Simulation summary

With hybrid DFT (HSE06), we obtain for monoclinic FNZr (P2$_1$/m) a calculated min. direct gap of 3.14 eV.
With DFT (r2SCAN), we obtain for orthorhombic B$_9$C$_2$Cs$_2$N$_7$ (Amm2) a calculated min. direct gap of 1.54 eV.
With hybrid DFT (HSE06), we obtain for GaAlAsP (P3m1) a calculated min. direct gap of 1.95 eV.
Calculations on zircon-type CaCrO$_4$ with hybrid DFT (HSE06) yield a calculated min. direct gap of 3.68 eV.
With HSE06+D3, we obtain for TlPbOBr (P4/nmm) a calculated min. direct gap of 1.26 eV, a crystal density of 8.58 g/cm3 and a signed distance to the hull of all other phases (positive above) of 58 meV atom⁻¹.
Calculations on orthorhombic ordered Ba$_{0.5}$Sr$_{0.5}$Cu$_2$Se$_2$ (Pmn2$_1$) with hybrid DFT (HSE06) yield a calculated min. direct gap of 1.60 eV.
With hybrid DFT (HSE06), we obtain for tetragonal BeHgO$_2$ (P4$_2$/mmc) a calculated min. direct gap of 2.01 eV.
Calculations on trigonal S$_6$Sn$_2$Zr (P-31m) with hybrid DFT (HSE06) yield a calculated min. direct gap of 1.64 eV.
With hybrid DFT (HSE06), we obtain for α-BLi$_3$N$_2$ a calculated min. direct gap of 5.24 eV.
With DFT (r2SCAN), we obtain for Na2Ti3O7 (P21/m) a calculated min. direct gap of 3.58 eV. When it is measured, the optical gap is 3.7 eV (pristine, undoped, UV-vis diffuse reflectance).
With hybrid DFT (HSE06), we obtain for tetragonal ClHoO (P4/nmm) (remark: 4f levels left out) a calculated min. direct gap of 6.55 eV.
With DFT (r2SCAN), we obtain for trigonal As$_2$LaLi$_3$ (P-3m1) a calculated min. direct gap of 1.21 eV.
Calculations on trigonal F$_2$La$_2$Pb (P-3m1) with hybrid DFT (HSE06) yield a calculated min. direct gap of 0.77 eV.
Calculations on monoclinic C$_3$MgO$_9$Zn$_2$ (C2/c) with r²SCAN+rVV10 yield a calculated min. direct gap of 4.99 eV.
Calculations on calcite-type CMgO$_3$ with hybrid DFT (HSE06) yield a calculated min. direct gap of 7.69 eV.
With hybrid DFT (HSE06), we obtain for orthorhombic O$_4$Pr$_4$S$_3$ (Amm2) (remark: 4f levels left out) a calculated min. direct gap of 3.32 eV.
With hybrid DFT (HSE06), we obtain for monoclinic B$_3$IrS$_3$ (Cm) a calculated min. direct gap of 3.44 eV.
With hybrid DFT (HSE06), we obtain for Pd3P2S8 (P-3m1) a calculated min. direct gap of 2.80 eV.
With hybrid DFT (HSE06), we obtain for PdAu2TiO6 (C2/m) a calculated min. direct gap of 2.21 eV.
With DFT (r2SCAN), we obtain for Y2O2S (Immm) a calculated min. direct gap of 3.84 eV.
Calculations on Li2PbZnO4 (Pc) with hybrid DFT (HSE06) yield a calculated min. direct gap of 2.46 eV.
Calculations on LiSnIO6 (P312) with hybrid DFT (HSE06) yield a calculated min. direct gap of 2.79 eV.
Calculations on Na2Mg(CO3)2 (R-3) with HSE06+D3 yield a calculated min. direct gap of 6.81 eV, a crystal density of 2.83 g/cm3 and a signed distance to the hull of all other phases (positive above) of -8 meV atom⁻¹. Experimentally, Na2Mg(CO3)2 (R-3) has a density of 2.729 g/cm³ (288 K).
With r²SCAN+U, we obtain for orthorhombic Ba$_2$FeMnO$_6$ (Amm2) a calculated min. direct gap of 0.54 eV.
Calculations on orthorhombic Bi$_2$O$_2$S (Pnnm) with hybrid DFT (HSE06) yield a calculated min. direct gap of 1.94 eV.
Calculations on tetragonal AlBe$_2$CuTe$_4$ (P-42m) with hybrid DFT (HSE06) yield a calculated min. direct gap of 1.99 eV.
With hybrid DFT (HSE06), we obtain for Ruddlesden-Popper Al$_2$O$_7$Sm$_2$Sr (remark: 4f levels left out) a calculated min. direct gap of 5.42 eV.
With hybrid DFT (HSE06), we obtain for K3RhF6 (P21/c) a calculated min. direct gap of 4.71 eV.
With hybrid DFT (HSE06), we obtain for tetragonal Cl$_5$KPb$_2$ (I4/mcm) a calculated min. direct gap of 4.80 eV. As measured, Cl5KPb2 (monoclinic, P21/c) has a band gap of 4.79 eV.
Calculations on RbSrCl3 (Pm-3m) with hybrid DFT (HSE06) yield a calculated min. direct gap of 6.22 eV.
Calculations on cubic CuI (F-43m) with hybrid DFT (HSE06) yield a calculated min. direct gap of 2.79 eV. Measurements on CuI (zincblende, F-43m) find a band gap of 3.1 eV.
Calculations on HgCdO2 (P63/mmc) with hybrid DFT (HSE06) yield a calculated min. direct gap of 1.93 eV.